Computed values

An ordered monolayer of the thiol C12H23F3S (R-SH → RS* + ½ H2, R = 12,12,12-trifluorododecyl) on bare Co(0001) (3.81 molecules per nm², 1 per cell) was studied in rev-vdW-DF2 (remark: this kind of calculation missed its lab check; such tilts were far too large), where its tail tilt angle θ from the surface normal equals 47 deg.

An ordered monolayer of the phosphonic acid C11H25O4P (R-PO(OH)2 → RPO3H* + H*, R = 11-hydroxyundecyl, H* on a surface anion) on pristine Cu2O(111) (packing density 3.23 molecules/nm², 1 per supercell) was studied in rev-vdW-DF2 (remark: this kind of calculation missed its lab check; such tilts were far too large; a non-stoichiometric surface may be more stable; includes a rearrangement of the surface), where its tail tilt angle θ from the surface normal equals 52 deg.